| crystal | symmetry | case | theory | result |
|---|---|---|---|---|
| scheelite-type strontium tungstate | - | (001)-plane biaxial strain: -4.5%, cell clamped out of plane | PET-OMAD-S (machine-learned potential) | ΔE vs. the undeformed cell 38.85 meV atom⁻¹; ⟨σ_∥⟩ (tension positive) -10.90 GPa |
| Ca2SnO4 | Pbam | -1% uniaxial strain along [001] | PBE | ΔE vs. the undeformed cell 0.849 meV atom⁻¹; σ_uniaxial (tensile > 0) -1.999 GPa |
| ε-FeSi-type nickel monosilicide | - | -1.5% strain applied along the [111] axis | PBE | ΔE vs. the undeformed cell 1.608 meV atom⁻¹; σ_uniaxial (tensile > 0) -2.741 GPa |
| ordered In₀.₄Ga₀.₆Sb | R3m, #160 | ε_biax = +1% in the (0001) plane | PBE | ΔE vs. the undeformed cell 1.529 meV atom⁻¹; ⟨σ_∥⟩ (tension positive) 0.813 GPa |
| ordered Bi₂Se₁.₅Te₁.₅ | Pm, #6 | ε_biax = +1% in the (001) plane | GFN1-xTB (tight binding) | ΔE vs. the undeformed cell 1.465 meV atom⁻¹; ⟨σ_∥⟩ (tension positive) 0.859 GPa |
| rock-salt CsCl | Fm-3m | -0.5% uniaxial strain along [111] | CHGNet 0.3.0 (machine-learned potential) | ΔE vs. the undeformed cell 0.040 meV atom⁻¹; σ_uniaxial (tensile > 0) -0.055 GPa |
| Ni₂PClBr₂ | - | atomically thin sheet, uniaxially strained in-plane by -3%, normal to a shortest lattice vector | MACE-MPA-0 (machine-learned potential) | ΔE vs. the undeformed cell 2.303 meV atom⁻¹; 2D uniaxial stress σ (positive in tension) -0.932 N/m |
| ordered WSe₁.₅Te₀.₅ | Imm2, #44 | ε_biax = -0.5% in the (010) plane | PBE+D3(BJ) | ΔE vs. the undeformed cell 0.730 meV atom⁻¹; ⟨σ_∥⟩ (tension positive) -1.059 GPa |